## calcium cadmium iodide CaCdI4 (C2/m, monoclinic), O_{i}^{0} center, 36-atom cell, from the pure elements
r²SCAN+D3(BJ) results
energy of formation: -0.4 eV

## Cu6ZnGa (P-6m2), neutral H interstitial, 24-atom cell, from the pure elements
DFT-LDA results
remark: doubtful: it includes the strain energy of another functional's geometry
energy of formation: 0.4 eV

## Ba2Rh (P-3m1), neutral Ba vacancy (site 1 of 3), 36-atom cell, Ba-rich
DFT (PBEsol) results
energy of formation: 2.8 eV

## ordered Sn0.0625Ge0.6875Si0.25 (P1, triclinic), V_{Si}^{0} center (site 2 of 4), 32-atom cell, from the pure elements
DFT (PBEsol) results
energy of formation: 2.5 eV

## ordered In0.4Ga0.6P0.8As0.2 (Cm, monoclinic), V_{Ga}^{0} center (site 2 of 3), 30-atom cell, from the pure elements
r²SCAN+rVV10+SOC results
remark: doubtful: it includes the strain energy of another functional's geometry
energy of formation: 4.7 eV

## MgIrCuAl (F-43m), neutral Ir-on-Cu antisite, 32-atom cell, from the pure elements
HSE06 hybrid DFT results
remark: doubtful: it includes the strain energy of another functional's geometry
energy of formation: -1.3 eV

## bismuth sulfide Bi2S3 (P-1, triclinic), V_{Bi}^{0} center (site 3 of 3), 30-atom cell, S-rich
r²SCAN+D4 results
energy of formation: 1.8 eV

## Cs2SbOF5 (I4mm, tetragonal), V_{F}^{0} center (3-fold site), 36-atom cell, from the pure elements
HSE06 hybrid DFT results
remark: doubtful: it includes the strain energy of another functional's geometry
energy of formation: 4.3 eV

## Y-Pt-Zn compound Y3Pt2Zn9 (C2/m, monoclinic), V_{Zn}^{0} center (9-fold site), 28-atom cell, from the pure elements
DFT (PBEsol) results
remark: doubtful: it relaxed to a cell whose proportions differ from the given one's by over 8%
energy of formation: 1.2 eV

## ordered Mg0.5Zn1.5SnO4 (C2/m, monoclinic), V_{Zn}^{0} center (6-fold site), 28-atom cell, from the pure elements
mBEEF results
remark: doubtful: it includes the strain energy of another functional's geometry
energy of formation: 5.9 eV

## Sr3SSe2 (P-3m1), neutral S interstitial, 24-atom cell, from the pure elements
SCAN results
remark: doubtful: it includes the strain energy of another functional's geometry
energy of formation: 1.4 eV

## Zr-Ir-In compound ZrIr2In (P4/mmm, tetragonal), Ir_{In}^{0} center, 32-atom cell, from the pure elements
DFT (PBEsol) results
energy of formation: -1.2 eV

## In4Ga3As4Sb3 (Cm, monoclinic), As_{i}^{0} center, 42-atom cell, from the pure elements
r2SCAN meta-GGA results
remark: doubtful: the cell, or its vacuum, may be too small for this result
energy of formation: 2.8 eV

## Sc-Co-Pd-Zn compound ScCoPdZn (F-43m, cubic), O_{i}^{0} center, 32-atom cell, from the pure elements
r2SCAN meta-GGA results
energy of formation: -2.2 eV

## ordered Hg0.125Zn0.875Se (Pm, monoclinic), V_{Se}^{0} center (site 5 of 8), 32-atom cell, from the pure elements
r2SCAN meta-GGA results
energy of formation: 2.3 eV

## ordered In0.25Al0.75P0.75As0.25 (C2, monoclinic), V_{In}^{0} center, 48-atom cell, from the pure elements
vdW-DF-cx results
remark: doubtful: it includes the strain energy of another functional's geometry
energy of formation: 2.6 eV